Calculated properties

Calculations on a (100)-oriented orthorhombic zinc silicon nitride surface (Pna21, orthorhombic) (7.9 Å film) with HSE06@PBE yield an E_vac − E_CBM of 3.11 eV. Calculations on a (010)-oriented ordered GeS0.2Se0.2Te0.6 surface (Cm, monoclinic) (4.1 Å film) with DFT-HSE06 yield an E_vac − E_CBM of 3.79 eV. With DFT-PBE, we obtain for the (100) surface of TiO2(B) (C2/m) (17.6 Å film) an E_vac − E_CBM of 4.71 eV. In experiments on TiO2 (phase not stated), the electron affinity is 4.1 eV. Calculations on a 2D form of ordered BiOBr0.5Cl0.5 (Imma, orthorhombic) (1 layer) with r2SCAN+D3(BJ) yield an E_vac − E_CBM of 4.58 eV.